Calculated properties

According to rev-vdW-DF2, WF adsorbed on Si-terminated tetragonal WSi2(112) precovered with 9.6 O per nm² (1.24 nm² cell) (remark: this method missed its lab check on clean surfaces; the surface itself rearranges; the layer rearranges into a lower form than its reference; an adsorbed state may be short-lived; the search may have missed a lower arrangement of the layer; may include a further rebuilding of the surface) has a formation energy w.r.t. W(s) + HF(g) + H2(g) of -0.20 eV and an E_ads − E_ads(clean surface), positive if weaker of 0.60 eV.
According to rev-vdW-DF2, Rh(chd) adsorbed on Rh(100) (chd: 1,3-cyclohexadiene) (remark: this method missed its lab check) has a formation energy w.r.t. Rh(s) + CH4(g) + H2(g) of 4.80 eV.